Formula  Space group  System  Theory  Result
Ti2In5  P4/mbm  -  HSE03  D(E) averaged from about 0.4 eV below to about 0.4 eV above E$_F$ 0.539 states/eV per atom
InGa$_4$Bi  -  (11$\bar{2}$0) surface slab, about 7 Å thick, with Ge for the outermost Ga  HSE06  calculated band gap E$_g$ 0.00 eV
Mo$_3$ScCo$_8$  P1  close pair  MACE-MPA-0 (machine-learned potential)  defect–defect interaction energy (negative if attractive) 0.074 eV
ScAu$_2$Zn$_2$Ga  P$\bar{3}$m1  (10$\bar{1}$0) surface, 11.6 Å film  HISS  calculated band gap E$_g$ 0.00 eV